Relaxed structures from a DFT study of Mg on Al's site next to Zr on Al's site in AlN (P63mc)

They can include metastable forms and reference structures, such as a clean host or a free molecule. Learned potentials proposed many of the starting structures, and made any amorphous part.

A periodic cell (Al148MgN150Zr, charge +1, net moment 1 μB), relaxed in DD-r2SCAN (23.6% exact exchange):
300
Lattice="15.468 0 0 -7.734 13.3956 0 0 0 14.8518" pbc="T T T"
Al 0.012 1.791 0.002
Al 3.092 1.79 0
Al 6.172 1.791 0.002
Al 9.222 1.865 0.017
Al 12.43 1.865 0.017
Al -1.536 4.486 0.005
Al 1.549 4.465 0.001
Al 4.636 4.465 0.001
Al 7.72 4.486 0.005
Al 10.826 4.482 0
Al -3.096 7.146 -0.001
Al -0.009 7.129 0.003
Al 3.092 7.135 0.002
Al 6.194 7.129 0.003
Al 9.28 7.146 -0.001
Al -4.642 9.823 -0.001
Al -1.563 9.816 0
Al 1.503 9.755 0.009
Al 4.682 9.755 0.009
Al 7.747 9.816 0
Al -6.169 12.505 0.003
Al -3.114 12.505 0.003
Al -0.079 12.502 0.007
Al 6.263 12.502 0.007
N 0.027 1.787 1.891
N 3.092 1.788 1.89
N 6.158 1.787 1.891
N 9.163 1.856 1.875
N 12.489 1.856 1.875
N -1.53 4.492 1.894
N 1.55 4.468 1.891
N 4.635 4.468 1.891
N 7.715 4.492 1.894
N 10.826 4.47 1.894
N -3.095 7.148 1.892
N 0 7.144 1.893
N 3.092 7.144 1.892
N 6.184 7.144 1.893
N 9.279 7.148 1.892
N -4.642 9.825 1.891
N -1.551 9.823 1.893
N 1.532 9.801 1.894
N 4.653 9.801 1.894
N 7.735 9.823 1.893
N -6.184 12.502 1.894
N -3.1 12.502 1.894
N -0.007 12.5 1.895
N 6.191 12.5 1.895
N 3.092 12.386 1.955
Mg 10.826 0.944 2.422
Al 1.557 0.893 2.478
Al 4.627 0.893 2.478
Al 7.705 0.906 2.474
Al 13.948 0.906 2.474
Al 0.004 3.576 2.473
Al 3.092 3.572 2.475
Al 6.18 3.576 2.473
Al 9.257 3.598 2.473
Al 12.395 3.598 2.473
Al -1.546 6.263 2.48
Al 1.545 6.25 2.476
Al 4.639 6.25 2.476
Al 7.73 6.263 2.48
Al 10.826 6.257 2.475
Al -3.099 8.931 2.476
Al -0.015 8.918 2.484
Al 3.092 8.923 2.482
Al 6.199 8.918 2.484
Al 9.284 8.931 2.476
Al -4.642 11.606 2.48
Al -1.561 11.606 2.483
Al 1.509 11.571 2.511
Al 4.676 11.571 2.511
Al 7.745 11.606 2.483
N 1.551 0.891 4.369
N 4.633 0.891 4.369
N 7.72 0.889 4.373
N 13.932 0.889 4.373
N 0 3.573 4.367
N 3.092 3.572 4.366
N 6.185 3.573 4.367
N 9.274 3.584 4.371
N 12.378 3.584 4.371
N -1.548 6.258 4.37
N 1.545 6.252 4.367
N 4.639 6.252 4.367
N 7.733 6.258 4.37
N 10.826 6.254 4.367
N -3.096 8.932 4.367
N -0.006 8.928 4.373
N 3.092 8.933 4.375
N 6.19 8.928 4.373
N 9.281 8.932 4.367
N -4.642 11.608 4.369
N -1.55 11.609 4.372
N 1.531 11.595 4.391
N 4.653 11.595 4.391
N 7.735 11.609 4.372
N 10.826 0.892 4.601
Al 0.016 1.789 4.952
Al 3.092 1.788 4.954
Al 6.168 1.789 4.952
Al 9.203 1.831 4.978
Al 12.45 1.831 4.977
Al -1.538 4.479 4.951
Al 1.548 4.466 4.95
Al 4.637 4.466 4.95
Al 7.722 4.479 4.951
Al 10.826 4.474 4.952
Al -3.096 7.148 4.952
Al -0.001 7.142 4.955
Al 3.092 7.14 4.953
Al 6.186 7.142 4.955
Al 9.281 7.148 4.952
Al -4.642 9.823 4.953
Al -1.553 9.821 4.955
Al 1.537 9.804 4.969
Al 4.648 9.804 4.969
Al 7.738 9.821 4.955
Al 3.092 12.416 4.984
Al -6.184 12.502 4.954
Al -3.1 12.502 4.954
Al -0.013 12.501 4.968
Al 6.198 12.501 4.968
N 0 1.787 6.841
N 3.092 1.788 6.843
N 6.184 1.787 6.841
N -1.547 4.466 6.841
N 1.546 4.465 6.84
N 4.638 4.465 6.84
N 7.731 4.466 6.841
N 10.826 4.468 6.842
N -3.095 7.145 6.842
N 0 7.143 6.844
N 3.092 7.143 6.842
N 6.185 7.143 6.844
N 9.279 7.145 6.842
N -4.642 9.824 6.842
N -1.549 9.823 6.844
N 7.734 9.823 6.844
N -6.188 12.504 6.843
N -3.096 12.504 6.843
N 9.279 1.786 6.857
N 12.373 1.786 6.857
N 1.545 9.823 6.858
N 4.64 9.823 6.858
N -0.001 12.501 6.857
N 3.092 12.497 6.865
N 6.186 12.501 6.857
Al 1.549 0.894 7.427
Al 4.636 0.894 7.427
Al 7.719 0.891 7.435
Al 10.826 0.891 7.446
Al 13.933 0.891 7.435
Al 0.002 3.574 7.426
Al 3.092 3.573 7.426
Al 6.183 3.574 7.426
Al 9.279 3.588 7.431
Al 12.373 3.588 7.431
Al 1.546 6.249 7.427
Al 4.638 6.249 7.427
Al -1.549 6.254 7.426
Al 7.733 6.254 7.426
Al 10.826 6.257 7.426
Al -3.097 8.93 7.427
Al -0.008 8.926 7.429
Al 3.092 8.923 7.432
Al 6.192 8.926 7.429
Al 9.282 8.93 7.427
Al -4.642 11.608 7.426
Al -1.556 11.606 7.428
Al 1.537 11.604 7.45
Al 4.647 11.604 7.45
Al 7.741 11.606 7.428
N 1.546 0.894 9.316
N 4.638 0.894 9.316
N 7.729 0.897 9.318
N 10.826 0.889 9.342
N 13.923 0.897 9.318
N 0 3.573 9.315
N 3.092 3.573 9.316
N 6.185 3.573 9.315
N 9.279 3.576 9.316
N 12.373 3.576 9.316
N -1.55 6.252 9.314
N 1.546 6.251 9.317
N 4.639 6.251 9.317
N 7.734 6.252 9.314
N 10.826 6.253 9.315
N -3.096 8.93 9.316
N -0.006 8.928 9.317
N 3.092 8.925 9.318
N 6.19 8.928 9.317
N 9.281 8.93 9.316
N -4.642 11.609 9.314
N -1.553 11.608 9.316
N 1.55 11.613 9.348
N 4.635 11.613 9.348
N 7.737 11.608 9.315
Al 0.006 1.791 9.902
Al 3.092 1.788 9.9
Al 6.179 1.791 9.902
Al 9.269 1.796 9.899
Al 12.383 1.796 9.899
Al -1.544 4.469 9.898
Al 1.547 4.465 9.901
Al 4.638 4.465 9.901
Al 7.728 4.469 9.898
Al 10.826 4.471 9.9
Al -3.095 7.145 9.9
Al -0.003 7.14 9.898
Al 3.092 7.138 9.903
Al 6.187 7.14 9.898
Al 9.28 7.145 9.9
Al -4.642 9.824 9.9
Al -1.552 9.822 9.9
Al 1.543 9.807 9.894
Al 4.642 9.807 9.894
Al 7.737 9.822 9.9
Al -6.184 12.504 9.899
Al -3.1 12.504 9.899
Al -0.017 12.507 9.894
Al 3.092 12.505 9.937
Al 6.201 12.507 9.894
N 0.003 1.79 11.792
N 3.092 1.789 11.79
N 6.181 1.79 11.792
N 9.266 1.8 11.787
N 12.386 1.8 11.787
N -1.542 4.47 11.785
N 1.547 4.465 11.792
N 4.638 4.465 11.792
N 7.726 4.47 11.785
N 10.826 4.469 11.789
N -3.095 7.145 11.79
N -0.002 7.139 11.787
N 3.092 7.141 11.795
N 6.186 7.139 11.787
N 9.279 7.145 11.79
N -4.642 9.824 11.79
N -1.55 9.823 11.791
N 1.541 9.803 11.781
N 4.643 9.803 11.781
N 7.735 9.823 11.791
N -6.183 12.506 11.787
N -3.101 12.506 11.787
N -0.023 12.509 11.78
N 6.207 12.509 11.78
N 3.092 12.507 11.891
Al 10.826 0.961 12.348
Al 1.489 11.578 12.324
Al 4.696 11.578 12.324
Al 1.55 0.894 12.374
Al 4.635 0.894 12.374
Al 7.722 0.898 12.371
Al 13.93 0.898 12.371
Al 0.001 3.576 12.376
Al 3.092 3.573 12.375
Al 6.183 3.576 12.376
Al 9.272 3.593 12.372
Al 12.38 3.593 12.372
Al 1.544 6.248 12.375
Al 4.64 6.248 12.375
Al -1.549 6.253 12.373
Al 7.733 6.253 12.373
Al 10.826 6.256 12.376
Al -3.099 8.929 12.375
Al -0.013 8.916 12.371
Al 3.092 8.922 12.372
Al 6.198 8.916 12.371
Al 9.283 8.929 12.375
Al -4.642 11.609 12.374
Al -1.567 11.607 12.373
Al 7.752 11.607 12.373
N 1.396 11.523 14.218
N 4.788 11.523 14.218
N 1.55 0.892 14.265
N 4.635 0.892 14.265
N 7.728 0.887 14.263
N 13.924 0.887 14.263
N 10.826 1.063 14.255
N 0 3.574 14.269
N 3.092 3.573 14.266
N 6.185 3.574 14.269
N 9.265 3.618 14.257
N 12.387 3.618 14.257
N -1.55 6.257 14.262
N 1.545 6.252 14.268
N 4.64 6.252 14.268
N 7.735 6.257 14.262
N 10.826 6.26 14.266
N -3.101 8.928 14.265
N -0.028 8.902 14.262
N 3.092 8.938 14.271
N 6.212 8.902 14.262
N 9.286 8.928 14.265
N -4.642 11.606 14.264
N -1.587 11.602 14.264
N 7.771 11.602 14.264
Zr 3.092 12.488 14.778

A periodic cell (Al148MgN150Zr), relaxed in DD-r2SCAN (23.6% exact exchange):
300
Lattice="15.468 0 0 -7.734 13.3956 0 0 0 14.8518" pbc="T T T"
Al 3.088 1.79 -0.001
Al -1.543 4.469 -0.001
Al 1.546 4.46 -0.001
Al 7.726 4.475 0
Al 6.191 7.135 0
Al -6.183 12.505 -0.001
N 1.551 9.635 1.839
N -0.162 12.602 1.839
N 0.004 1.789 1.891
N 3.085 1.791 1.89
N 6.157 1.82 1.888
N 9.274 1.79 1.897
N 12.398 1.819 1.891
N -1.543 4.466 1.892
N 1.546 4.457 1.89
N 4.635 4.463 1.89
N 7.729 4.47 1.895
N 10.827 4.469 1.892
N -3.094 7.145 1.892
N -0.014 7.104 1.889
N 3.107 7.103 1.888
N 6.188 7.139 1.895
N 9.28 7.145 1.891
N -4.641 9.825 1.892
N -1.539 9.829 1.891
N 4.639 9.818 1.897
N 7.736 9.823 1.892
N -6.186 12.507 1.892
N -3.137 12.512 1.889
N 6.226 12.508 1.891
N 3.224 12.579 1.969
Zr 1.541 11.607 2.351
Al 1.544 0.895 2.475
Al 4.625 0.903 2.474
Al 13.927 0.898 2.471
Al 7.694 0.962 2.476
Al 10.862 0.956 2.487
Al -0.001 3.57 2.475
Al 3.091 3.572 2.475
Al 6.178 3.59 2.479
Al 9.279 3.583 2.475
Al 12.381 3.587 2.477
Al -1.558 6.236 2.48
Al 1.547 6.235 2.474
Al 4.65 6.235 2.479
Al 7.736 6.254 2.477
Al 10.825 6.253 2.474
Al -3.099 8.928 2.473
Al -0.032 8.863 2.477
Al 3.132 8.863 2.476
Al 6.194 8.925 2.475
Al 9.28 8.928 2.474
Al -4.66 11.609 2.48
Al -1.622 11.617 2.477
Al 4.711 11.609 2.487
Al 7.749 11.609 2.477
N 1.547 0.893 4.367
N 4.639 0.894 4.367
N 7.73 0.897 4.368
N 10.829 0.912 4.382
N 13.921 0.894 4.369
N -0.001 3.573 4.367
N 3.093 3.573 4.367
N 6.185 3.576 4.37
N 9.279 3.576 4.368
N 12.375 3.579 4.37
N 4.642 6.249 4.37
N -1.549 6.252 4.37
N 1.546 6.251 4.367
N 7.735 6.253 4.368
N 10.827 6.254 4.365
N -3.092 8.932 4.365
N -0.001 8.926 4.365
N 3.094 8.926 4.368
N 6.189 8.928 4.368
N 9.282 8.93 4.365
N -4.642 11.609 4.37
N -1.552 11.612 4.365
N 1.539 11.606 4.435
N 4.657 11.603 4.382
N 7.74 11.608 4.37
Al 0 1.787 4.95
Al 3.09 1.788 4.952
Al 6.18 1.793 4.957
Al 9.28 1.794 4.96
Al 12.381 1.796 4.96
Al -1.546 4.466 4.954
Al 1.546 4.463 4.952
Al 4.638 4.465 4.956
Al 7.733 4.469 4.953
Al 10.827 4.469 4.951
Al -3.096 7.145 4.952
Al -0.002 7.136 4.957
Al 3.095 7.136 4.957
Al 6.189 7.143 4.953
Al 9.281 7.145 4.951
Al -4.642 9.823 4.952
Al -1.549 9.823 4.955
Al 1.547 9.794 4.985
Al 4.646 9.82 4.96
Al 7.736 9.823 4.951
Al -6.187 12.504 4.954
Al -3.103 12.506 4.957
Al -0.026 12.518 4.985
Al 3.121 12.52 4.962
Al 6.198 12.505 4.96
N 0.001 1.787 6.839
N 3.093 1.787 6.841
N 6.186 1.787 6.845
N 9.278 1.786 6.85
N 12.375 1.789 6.848
N -1.546 4.467 6.843
N 1.546 4.466 6.841
N 4.639 4.465 6.844
N 7.733 4.466 6.842
N 10.826 4.467 6.84
N -3.095 7.146 6.841
N -0.001 7.146 6.845
N 3.093 7.144 6.845
N 6.187 7.144 6.841
N 9.281 7.145 6.841
N -4.64 9.823 6.841
N -1.545 9.825 6.845
N 4.638 9.822 6.85
N 7.734 9.823 6.84
N -6.187 12.504 6.843
N -3.094 12.503 6.845
N 3.097 12.506 6.848
N 6.189 12.503 6.848
N 1.546 9.818 6.86
N -0.006 12.506 6.86
Al 1.545 0.894 7.426
Al 4.638 0.895 7.429
Al 7.731 0.898 7.44
Al 10.829 0.894 7.437
Al 13.923 0.895 7.427
Al -0.001 3.572 7.426
Al 3.092 3.572 7.427
Al 6.187 3.575 7.428
Al 9.28 3.576 7.427
Al 12.373 3.575 7.427
Al 1.546 6.249 7.428
Al -1.549 6.251 7.427
Al 4.641 6.251 7.428
Al 7.734 6.252 7.427
Al 10.826 6.252 7.427
Al -3.096 8.93 7.428
Al -0.003 8.928 7.441
Al 3.096 8.927 7.44
Al 6.189 8.93 7.427
Al 9.28 8.93 7.427
Al -4.643 11.609 7.427
Al -1.551 11.609 7.441
Al 1.551 11.613 7.436
Al 4.641 11.611 7.437
Al 7.735 11.608 7.427
N 1.546 0.894 9.315
N 4.637 0.894 9.316
N 7.73 0.892 9.325
N 10.826 0.889 9.327
N 13.923 0.895 9.311
N -0.001 3.572 9.315
N 3.092 3.572 9.316
N 6.186 3.573 9.316
N 9.28 3.576 9.313
N 12.372 3.576 9.313
N 1.546 6.25 9.316
N -1.549 6.252 9.315
N 4.64 6.251 9.316
N 7.734 6.252 9.315
N 10.826 6.252 9.317
N -3.096 8.93 9.316
N -0.001 8.931 9.327
N 3.09 8.929 9.325
N 6.189 8.929 9.313
N 9.28 8.93 9.317
N -4.642 11.609 9.315
N -1.548 11.61 9.327
N 1.548 11.611 9.329
N 4.636 11.612 9.327
N 7.735 11.607 9.313
Al -0.001 1.786 9.902
Al 3.09 1.787 9.902
Al 6.183 1.789 9.902
Al 9.279 1.791 9.9
Al 12.378 1.788 9.898
Al -1.548 4.465 9.9
Al 1.545 4.464 9.902
Al 4.639 4.465 9.9
Al 7.734 4.467 9.901
Al 10.826 4.466 9.903
Al -3.096 7.144 9.902
Al -0.001 7.14 9.901
Al 3.093 7.141 9.902
Al 6.188 7.145 9.901
Al 9.28 7.145 9.902
Al -4.643 9.823 9.902
Al -1.551 9.822 9.905
Al 1.547 9.826 9.917
Al 4.643 9.821 9.9
Al 7.733 9.824 9.903
Al -6.189 12.503 9.9
Al -3.099 12.505 9.901
Al 0.002 12.502 9.917
Al 3.091 12.502 9.937
Al 6.19 12.506 9.898
N 0.001 1.788 11.791
N 3.09 1.787 11.791
N 6.179 1.79 11.789
N 9.271 1.798 11.777
N 12.385 1.795 11.777
N -1.545 4.466 11.787
N 1.545 4.463 11.791
N 4.637 4.464 11.789
N 7.731 4.468 11.789
N 10.826 4.467 11.792
N -3.096 7.144 11.791
N -0.002 7.136 11.787
N 3.092 7.136 11.789
N 6.187 7.141 11.789
N 9.28 7.145 11.792
N -4.643 9.823 11.791
N -1.554 9.82 11.791
N 1.544 9.82 11.812
N 4.645 9.81 11.777
N 7.734 9.823 11.792
N -6.187 12.505 11.787
N -3.103 12.507 11.787
N -0.005 12.503 11.812
N 3.088 12.5 11.844
N 6.199 12.509 11.777
Al 1.544 0.893 12.375
Al 4.635 0.895 12.374
Al 7.733 0.908 12.366
Al 10.828 0.927 12.383
Al 13.919 0.893 12.375
Al -0.002 3.571 12.375
Al 3.092 3.572 12.374
Al 6.185 3.577 12.373
Al 9.277 3.577 12.38
Al 12.376 3.574 12.377
Al -1.55 6.247 12.374
Al 1.546 6.247 12.374
Al 4.642 6.249 12.373
Al 7.733 6.252 12.377
Al 10.825 6.251 12.378
Al -3.1 8.928 12.378
Al -0.012 8.918 12.367
Al 3.105 8.923 12.366
Al 6.189 8.926 12.38
Al 9.278 8.93 12.378
Al -4.647 11.61 12.373
Al -1.565 11.607 12.367
Al 1.531 11.602 12.435
Al 4.669 11.595 12.383
Al 7.736 11.611 12.377
N 10.828 1.051 14.224
N 4.776 11.532 14.224
N 1.547 0.895 14.267
N 4.634 0.897 14.267
N 7.723 0.919 14.253
N 13.923 0.895 14.268
N 0.001 3.573 14.267
N 3.092 3.572 14.266
N 6.182 3.581 14.263
N 9.264 3.602 14.27
N 12.387 3.603 14.264
N -1.553 6.247 14.263
N 1.546 6.245 14.267
N 4.644 6.243 14.263
N 7.734 6.252 14.267
N 10.825 6.256 14.268
N -3.101 8.927 14.27
N -0.032 8.89 14.252
N 3.11 8.909 14.253
N 6.204 8.903 14.27
N 9.283 8.928 14.268
N 1.428 11.542 14.343
N -4.648 11.608 14.263
N -1.599 11.603 14.252
N 7.766 11.607 14.264
Al -0.003 1.786 14.85
Al 6.176 1.801 14.845
Al 9.284 1.812 14.839
Al 12.375 1.814 14.841
Al 4.637 4.464 14.849
Al 10.827 4.468 14.846
Al -3.096 7.141 14.849
Al -0.01 7.12 14.847
Al 3.1 7.129 14.845
Al 9.279 7.144 14.849
Al 1.53 9.747 14.788
Al -4.645 9.824 14.849
Al -1.554 9.82 14.839
Al 4.663 9.815 14.839
Al 7.736 9.823 14.846
Al -3.121 12.507 14.847
Al -0.075 12.528 14.788
Mg 3.152 12.537 14.756
Al 6.211 12.491 14.841

A periodic cell (Al148MgN150Zr, charge -1, net moment 1 μB), relaxed in DD-r2SCAN (23.6% exact exchange):
300
Lattice="15.468 0 0 -7.734 13.3956 0 0 0 14.8518" pbc="T T T"
Al -0.001 1.786 0.001
Al 3.092 1.788 0.002
Al 6.182 1.798 -0.001
Al -1.543 4.471 0.001
Al 1.547 4.463 0.002
Al 4.638 4.465 0
Al 7.727 4.471 0.002
Al -0.012 7.126 0
Al 3.1 7.134 -0.001
Al 6.188 7.136 0.002
Al 9.278 7.143 -0.001
Al -6.18 12.504 0.001
Al -3.116 12.502 0
N 1.527 9.559 1.821
N -0.24 12.619 1.821
N 0.008 1.791 1.892
N 3.088 1.791 1.892
N 6.156 1.828 1.889
N 9.274 1.784 1.898
N 12.409 1.838 1.892
N -1.543 4.467 1.893
N 1.547 4.458 1.892
N 4.637 4.464 1.891
N 7.729 4.47 1.896
N 10.825 4.468 1.894
N -3.099 7.141 1.893
N -0.027 7.092 1.89
N 3.114 7.097 1.889
N 6.189 7.139 1.896
N 9.278 7.143 1.892
N -4.647 9.821 1.893
N -1.55 9.822 1.89
N 4.635 9.819 1.898
N 7.735 9.82 1.894
N -6.184 12.506 1.893
N -3.153 12.506 1.89
N 6.249 12.508 1.892
N 3.319 12.633 1.952
Zr 1.608 11.645 2.204
Al 1.547 0.894 2.475
Al 4.633 0.896 2.471
Al 7.69 0.931 2.48
Al 13.927 0.897 2.47
Al 10.873 0.964 2.495
Al 0 3.572 2.475
Al 3.093 3.572 2.475
Al 6.179 3.588 2.481
Al 9.276 3.574 2.475
Al 12.383 3.593 2.48
Al -1.561 6.236 2.482
Al 1.545 6.244 2.471
Al 4.649 6.237 2.481
Al 7.735 6.252 2.478
Al 10.822 6.251 2.475
Al -3.099 8.928 2.473
Al -0.029 8.863 2.481
Al 3.104 8.874 2.48
Al 6.186 8.927 2.475
Al 9.278 8.926 2.475
Al -4.661 11.606 2.482
Al -1.62 11.619 2.481
Al 4.724 11.615 2.495
Al 7.756 11.607 2.48
N 1.549 0.893 4.368
N 4.639 0.894 4.367
N 7.727 0.905 4.372
N 10.838 0.924 4.391
N 13.925 0.896 4.37
N 0.001 3.574 4.368
N 3.094 3.573 4.368
N 6.185 3.577 4.373
N 9.279 3.577 4.369
N 12.378 3.584 4.374
N 4.643 6.248 4.373
N -1.55 6.252 4.374
N 1.546 6.25 4.367
N 7.735 6.252 4.37
N 10.826 6.254 4.367
N -3.095 8.93 4.367
N -0.005 8.924 4.372
N 3.1 8.92 4.372
N 6.19 8.927 4.369
N 9.281 8.928 4.367
N -4.642 11.607 4.374
N -1.555 11.609 4.372
N 4.672 11.604 4.391
N 7.745 11.607 4.374
N 1.554 11.614 4.454
Al 0.002 1.788 4.949
Al 3.094 1.787 4.95
Al 1.547 4.465 4.95
Al 1.554 9.83 4.949
Al 0.008 12.506 4.949
Al 3.105 12.51 4.944
Al 6.184 1.789 4.955
Al 9.281 1.788 4.956
Al 12.383 1.797 4.962
Al -1.544 4.468 4.956
Al 4.639 4.465 4.956
Al 7.734 4.467 4.952
Al 10.827 4.467 4.951
Al -3.096 7.145 4.952
Al 0 7.143 4.956
Al 3.094 7.141 4.955
Al 6.188 7.144 4.952
Al 9.28 7.145 4.952
Al -4.641 9.822 4.952
Al -1.545 9.825 4.952
Al 4.642 9.823 4.956
Al 7.735 9.822 4.951
Al -6.184 12.504 4.956
Al -3.095 12.504 4.956
Al 6.2 12.505 4.962
N 0.004 1.789 6.84
N 3.093 1.788 6.841
N 6.184 1.789 6.845
N -1.544 4.467 6.845
N 1.547 4.465 6.841
N 4.639 4.465 6.845
N 7.733 4.467 6.842
N 10.827 4.468 6.842
N -3.095 7.145 6.842
N -0.001 7.142 6.846
N 3.094 7.14 6.845
N 6.188 7.143 6.842
N 9.281 7.145 6.843
N -4.641 9.822 6.842
N -1.548 9.823 6.846
N 7.736 9.822 6.842
N -6.185 12.505 6.845
N -3.096 12.504 6.846
N 3.106 12.511 6.847
N 9.279 1.788 6.85
N 12.381 1.792 6.852
N 1.546 9.813 6.851
N 4.641 9.822 6.85
N -0.01 12.508 6.851
N 6.195 12.506 6.852
Al 1.547 0.895 7.426
Al 4.639 0.895 7.426
Al 7.731 0.892 7.429
Al 10.831 0.892 7.43
Al 13.926 0.896 7.427
Al 0.001 3.573 7.426
Al 3.093 3.572 7.427
Al 6.187 3.574 7.427
Al 9.281 3.574 7.425
Al 12.375 3.576 7.427
Al -1.548 6.252 7.426
Al 1.547 6.25 7.426
Al 4.641 6.251 7.427
Al 7.734 6.252 7.427
Al 10.827 6.252 7.427
Al -3.094 8.931 7.425
Al 0.002 8.931 7.429
Al 3.091 8.929 7.429
Al 6.188 8.93 7.425
Al 9.28 8.93 7.427
Al -4.641 11.609 7.426
Al -1.546 11.612 7.429
Al 1.551 11.613 7.407
Al 4.641 11.614 7.43
Al 7.737 11.608 7.427
N 1.547 0.894 9.316
N 4.637 0.895 9.314
N 7.73 0.892 9.319
N 10.829 0.89 9.324
N 13.927 0.897 9.311
N 0.001 3.573 9.316
N 3.093 3.572 9.316
N 6.187 3.574 9.315
N 9.28 3.577 9.311
N 12.373 3.577 9.314
N 1.547 6.248 9.314
N -1.549 6.252 9.314
N 4.641 6.251 9.315
N 7.734 6.252 9.316
N 10.826 6.252 9.317
N -3.097 8.929 9.314
N -0.001 8.93 9.32
N 3.091 8.928 9.319
N 6.191 8.928 9.311
N 9.28 8.929 9.317
N -4.642 11.608 9.314
N -1.548 11.61 9.32
N 1.549 11.612 9.314
N 4.638 11.613 9.324
N 7.738 11.607 9.314
Al 0 1.787 9.904
Al 3.093 1.786 9.902
Al 6.185 1.787 9.899
Al 9.279 1.79 9.893
Al 12.379 1.788 9.895
Al -1.547 4.465 9.9
Al 1.546 4.465 9.902
Al 4.64 4.466 9.9
Al 7.734 4.466 9.901
Al 10.826 4.465 9.903
Al -3.095 7.144 9.901
Al 0 7.142 9.896
Al 3.093 7.143 9.899
Al 6.187 7.145 9.901
Al 9.28 7.144 9.903
Al -4.642 9.823 9.901
Al -1.55 9.822 9.896
Al 1.547 9.83 9.907
Al 4.642 9.821 9.893
Al 7.733 9.823 9.903
Al -6.188 12.503 9.9
Al -3.096 12.504 9.896
Al 0.006 12.5 9.907
Al 3.088 12.5 9.93
Al 6.191 12.506 9.895
N 0.003 1.788 11.792
N 3.092 1.787 11.792
N 6.179 1.79 11.785
N 9.271 1.799 11.769
N 12.389 1.796 11.772
N -1.544 4.466 11.786
N 1.547 4.464 11.792
N 4.638 4.464 11.788
N 7.731 4.468 11.789
N 10.826 4.466 11.792
N -3.096 7.143 11.79
N -0.001 7.135 11.781
N 3.092 7.136 11.785
N 6.188 7.141 11.789
N 9.279 7.144 11.792
N -4.643 9.822 11.79
N -1.556 9.819 11.78
N 1.543 9.823 11.803
N 4.646 9.809 11.769
N 7.733 9.823 11.792
N -6.185 12.505 11.786
N -3.103 12.507 11.781
N -0.003 12.501 11.803
N 3.086 12.499 11.84
N 6.202 12.511 11.772
Al 1.546 0.893 12.377
Al 4.639 0.893 12.376
Al 7.735 0.904 12.363
Al 10.828 0.927 12.376
Al 13.92 0.893 12.376
Al -0.001 3.572 12.377
Al 3.093 3.572 12.376
Al 6.186 3.574 12.374
Al 9.277 3.573 12.382
Al 12.377 3.574 12.377
Al -1.549 6.249 12.373
Al 4.641 6.25 12.374
Al 10.826 6.25 12.379
Al 1.546 6.25 12.376
Al 7.732 6.251 12.378
Al -3.098 8.928 12.377
Al -0.012 8.92 12.362
Al 3.103 8.926 12.363
Al 6.186 8.928 12.382
Al 9.278 8.93 12.379
Al -4.644 11.61 12.373
Al -1.562 11.605 12.362
Al 1.529 11.6 12.448
Al 4.67 11.594 12.376
Al 7.736 11.612 12.377
N 7.725 0.923 14.242
N 10.833 1.061 14.211
N -0.039 8.888 14.238
N 3.114 8.908 14.242
N 4.788 11.531 14.211
N -1.604 11.598 14.238
N 1.549 0.895 14.268
N 4.636 0.895 14.268
N 13.925 0.896 14.268
N 0.002 3.574 14.268
N 3.093 3.572 14.267
N 6.181 3.58 14.262
N 9.265 3.6 14.27
N 12.389 3.605 14.262
N -1.554 6.247 14.26
N 1.546 6.247 14.268
N 4.644 6.243 14.262
N 7.733 6.251 14.268
N 10.824 6.254 14.268
N -3.104 8.925 14.267
N 6.203 8.903 14.27
N 9.281 8.927 14.268
N -4.649 11.606 14.26
N 7.77 11.606 14.262
N 1.425 11.54 14.357
Al 9.285 1.802 14.844
Al 12.376 1.817 14.846
Al 10.827 4.465 14.848
Al -3.096 7.141 14.85
Al 1.53 9.734 14.812
Al -4.645 9.823 14.85
Al -1.552 9.821 14.841
Al 4.656 9.82 14.844
Al 7.733 9.823 14.848
Al -0.086 12.534 14.812
Mg 3.169 12.547 14.755
Al 6.214 12.489 14.846
